V$_{2}$TaSi$_{6}$ [C222, orthorhombic], tungsten dopant on a tantalum site (W$_{\mathrm{Ta}}$), 1 in 4 by r²SCAN → near-Fermi-level density of states (DOS, window half-width ≈ 0.4 eV) 0.385 states/eV per atom
Ru$_{3}$MoV$_{2}$ [P4/mmm, tetragonal] by r2SCAN+SOC → near-Fermi-level density of states (DOS, window half-width ≈ 0.4 eV) 1.036 states/eV per atom
Cd$_{2}$ZnPd$_{3}$Y$_{3}$ [Amm2, orthorhombic] by PBEsol → near-Fermi-level density of states (DOS, window half-width ≈ 0.4 eV) 0.663 states/eV per atom, mixing energy relative to YPdZn and YPdCd in the P$\bar{6}$2m structure -1.932 meV/atom
YAu4 [C2/m] by PBEsol → near-Fermi-level density of states (DOS, window half-width ≈ 0.4 eV) 0.272 states/eV per atom
Ni$_{2}$ZrGe$_{3}$ [I4/mmm, tetragonal], tin dopant on a germanium site (Sn$_{\mathrm{Ge}}$) (7-fold site), 1 in 12 by LDA → near-Fermi-level density of states (DOS, window half-width ≈ 0.4 eV) 0.412 states/eV per atom
WNb$_{2}$TaS$_{8}$ [Imm2, orthorhombic] by r2SCAN+D3(BJ) → near-Fermi-level density of states (DOS, window half-width ≈ 0.4 eV) 0.528 states/eV per atom
Sn$_{3}$Ag$_{5}$Au$_{3}$Pd [P3m1, trigonal] by r2SCAN+SOC → near-Fermi-level density of states (DOS, window half-width ≈ 0.4 eV) 0.330 states/eV per atom
Re3SnS4Te4 [R3m] by LDA → near-Fermi-level density of states (DOS, window half-width ≈ 0.4 eV) 0.424 states/eV per atom
Al$_{4}$Cu$_{3}$Ti$_{7}$ [P4mm, tetragonal] by r²SCAN → near-Fermi-level density of states (DOS, window half-width ≈ 0.4 eV) 0.894 states/eV per atom
Zr4AuN3 [P63/mmc], neutral N vacancy (site 2 of 2), 48-atom cell by r²SCAN → near-Fermi-level density of states (DOS, window half-width ≈ 0.4 eV) 0.428 states/eV per atom
Ta$_{5}$HfN$_{6}$ [P$\bar{3}$m1, trigonal], phosphorus dopant on a nitrogen site (P$_{\mathrm{N}}$) (site 3 of 3), 1 in 24 by mBEEF → near-Fermi-level density of states (DOS, window half-width ≈ 0.4 eV) 0.300 states/eV per atom
AgLaMg$_{2}$ [F$\bar{4}$3m, cubic] by HISS → near-Fermi-level density of states (DOS, window half-width ≈ 0.4 eV) 0.513 states/eV per atom
ZnLaC [C2/m, monoclinic], aluminum dopant on a zinc site (Al$_{\mathrm{Zn}}$), 1 in 8 by optB88-vdW → near-Fermi-level density of states (DOS, window half-width ≈ 0.4 eV) 0.668 states/eV per atom
Cu$_{3}$Ta$_{4}$ [P6/mmm, hexagonal] by LDA → near-Fermi-level density of states (DOS, window half-width ≈ 0.4 eV) 0.784 states/eV per atom
Mg2Pd4Pt2B [I4/mmm] by PBEsol → near-Fermi-level density of states (DOS, window half-width ≈ 0.4 eV) 0.509 states/eV per atom, mixing energy relative to Mg$_{2}$Pt$_{6}$B and Mg$_{2}$Pd$_{6}$B in the Fm$\bar{3}$m structure -12.46 meV/atom
L10 CuAu, scandium dopant on a copper site (Sc$_{\mathrm{Cu}}$), 1 in 16 by r²SCAN → near-Fermi-level density of states (DOS, window half-width ≈ 0.4 eV) 0.299 states/eV per atom
Sn7Ge4Si [P3m1], neutral Ge interstitial, 36-atom cell by LDA → near-Fermi-level density of states (DOS, window half-width ≈ 0.4 eV) 0.248 states/eV per atom
HfZr4CN4 [I4mm], Nb substituting for Zr (site 3 of 4), 1 in 20 by HSE06 → near-Fermi-level density of states (DOS, window half-width ≈ 0.4 eV) 0.232 states/eV per atom
BiY$_{2}$O$_{2}$ [I4/mmm, tetragonal], rhenium dopant on an yttrium site (Re$_{\mathrm{Y}}$), 1 in 10 by r2SCAN+D3(BJ)-ATM → near-Fermi-level density of states (DOS, window half-width ≈ 0.4 eV) 0.194 states/eV per atom, spin polarization near the Fermi level -16.01 %, total spin magnetic moment of the cell 1.054 μ_B, largest on-site spin moment 0.730 μ_B
Pt$_{4}$SSe$_{5}$Te$_{2}$ [P1, triclinic], neutral platinum vacancy (V$_{\mathrm{Pt}}$) (site 1 of 4), 24-atom cell by LDA (VWN) → near-Fermi-level density of states (DOS, window half-width ≈ 0.4 eV) 0.342 states/eV per atom
Hf4Ir3Cu [Pmm2], neutral Hf vacancy (next to 2 Hf and 7 Ir), 32-atom cell by r²SCAN → near-Fermi-level density of states (DOS, window half-width ≈ 0.4 eV) 0.569 states/eV per atom
Ta4N5 [I4/m], Pb substituting for Ta, 1 in 16 by PBEsol → near-Fermi-level density of states (DOS, window half-width ≈ 0.4 eV) 0.223 states/eV per atom
NiLaN [P4$_{2}$/mmc, tetragonal], palladium dopant on a nickel site (Pd$_{\mathrm{Ni}}$), 12.5% Pd by r²SCAN → near-Fermi-level density of states (DOS, window half-width ≈ 0.4 eV) 0.454 states/eV per atom
Ta3Nb2Au [P4/mmm] by mTASK → near-Fermi-level density of states (DOS, window half-width ≈ 0.4 eV) 0.849 states/eV per atom
Si$_{8}$C$_{7}$Ge [Pmm2, orthorhombic] by HSE06 → near-Fermi-level density of states (DOS, window half-width ≈ 0.4 eV) 0.054 states/eV per atom
PtAl4Si [P4/mmm], Ga substituting for Si, 1 in 4 by PBEsol → near-Fermi-level density of states (DOS, window half-width ≈ 0.4 eV) 0.288 states/eV per atom
Mg3Rh2PdIn3 [P-62m] by LDA → near-Fermi-level density of states (DOS, window half-width ≈ 0.4 eV) 0.445 states/eV per atom
Cu$_{2}$CaO$_{3}$ [Pmmn, orthorhombic], rhodium dopant on a copper site (Rh$_{\mathrm{Cu}}$), 25% Rh by r²SCAN → near-Fermi-level density of states (DOS, window half-width ≈ 0.4 eV) 0.390 states/eV per atom
Al$_{8}$Ir$_{2}$Ti [Immm, orthorhombic], ruthenium dopant on an iridium site (Ru$_{\mathrm{Ir}}$), 1 in 6 by r²SCAN → near-Fermi-level density of states (DOS, window half-width ≈ 0.4 eV) 0.345 states/eV per atom
Zr4GaSi [I422] by LDA → near-Fermi-level density of states (DOS, window half-width ≈ 0.4 eV) 0.879 states/eV per atom
TaZr$_{2}$Hf$_{3}$N$_{6}$ [P3m1, trigonal], neutral hafnium antisite on the zirconium site (Hf$_{\mathrm{Zr}}$) (site 2 of 2), 48-atom cell by r2SCAN+rVV10 → near-Fermi-level density of states (DOS, window half-width ≈ 0.4 eV) 0.264 states/eV per atom
ZnMg$_{5}$ [R32, rhombohedral], aluminum dopant on a zinc site (Al$_{\mathrm{Zn}}$), 1 in 8 by WC → near-Fermi-level density of states (DOS, window half-width ≈ 0.4 eV) 0.340 states/eV per atom